r²SCAN run on CN (space group #58) finished: centre of the most intense infrared absorption band = 1289 cm⁻¹, IR intensity of the most intense mode = 398 km/mol, total IR intensity = 1160 km/mol, maximum polar-mode LO frequency ω_LO = 1413 cm⁻¹